Q: What does MS1 give for TaZrC₂ (P3̄m1)?
A: The ΔEf is -0.71 eV per atom.

Q: What does HSE give for Bi₂Ba₂O₅ (P2₁/c) (+1.5% axial strain in the [010] direction)?
A: The theoretical smallest direct gap is 3.018 eV.

Task: estimate the HSE result for stannite Cu2CdSnSe4 (I-42m) (-2% uniaxial strain along [100]).
Answer: theoretical Eg 0.61 eV
Experimentally, unstrained Cu2CdSnSe4 (stannite, I-42m) has a band gap of 0.94 eV (300 K, direct, average or recommended value).

Task: estimate the SevenNet-0 (machine-learned potential) result for Co₂IrZr₃ (P3̄m1) (remark: without LO-TO splitting).
Answer: maximum zone-center phonon frequency (no LO-TO splitting) 163 1/cm

Task: estimate the HSE result for SnAgCu₄ (C2).
Answer: frequency of the lowest Γ-point optical mode (negative values denote imaginary frequencies) 42.76 1/cm

Q: What does PET-OMat-S (machine-learned potential) give for Sn₄Mn₃PdY₂ (P4̄m2) (remark: without LO-TO splitting)?
A: The maximum zone-center phonon frequency (no LO-TO splitting) is 246 1/cm.

Task: estimate the r²SCAN-L result for CaGeCl₄ (C2/m) (remark: doubtful: it includes the strain energy of another functional's geometry).
Answer: ΔEf -1.71 eV per atom

Q: What does r²SCAN+D3(BJ) give for MnO₄ (P2/m) (antiferromagnetic order between adjacent (001) planes) (remark: doubtful: it includes the strain energy of another functional's geometry)?
A: The energy relative to the FM-initialized state is 425.7 meV per Mn atom.

Task: estimate the r²SCAN+D3(BJ) result for C₁₆H₂₈AgN₂O₂ (C2/c).
Answer: average volume per atom 8.7 A^3/atom

Task: estimate the HSE result for AgScCa₂S₄ (P2/m) (+1.2% axial strain in the [100] direction).
Answer: theoretical smallest direct gap 2.106 eV, harmonic mean of the directional hole effective masses 0.574 m_e, strain energy 0.860 meV atom⁻¹ and axial stress under uniaxial loading (tensile positive) 1.173 GPa

Q: What does r²SCAN give for Cu₂Mg₂Ca₃As₄ (P3̄m1)?
A: The threshold energy for strong absorption (10 per micrometer) is 2.156 eV, the spectral reflectance at 589 nm is 37.21 %, the refractive index at 589 nm is 4.088, the extinction coefficient k at 589 nm is 0.394, the refractive index at 193 nm is 1.611 and the extinction coefficient k at 193 nm is 2.193.

Task: estimate the GGA-PBEsol result for Ti₃S (P6₃22).
Answer: bulk modulus B0 129 GPa

Q: What does HSEsol give for Ba2AgIn4Al3 (P-4m2)?
A: The theoretical Eg is 0.00 eV.

Task: estimate the HSE result for Al₅As₄Sb (Imm2) (+3.6% (001) biaxial strain).
Answer: theoretical Eg 1.60 eV

Q: What does HSE06+D3(BJ) give for C₂₀H₁₀N₂ (P1̄)?
A: The theoretical Eg is 1.54 eV.

Task: estimate the PET-OMat-S (machine-learned potential) result for ZnCu₄Hf (F4̄3m).
Answer: longitudinal acoustic velocity (polycrystalline average) 4.547 km s⁻¹, polycrystalline transverse sound velocity 2.369 km s⁻¹ and θD^el 329.7 K